Simulation summary

We ran r2SCAN+D3(BJ) on a neutral H interstitial in ZnSb2Te [R3m] (28-atom cell) and found that its largest shift of a host atom is 0.547 Å.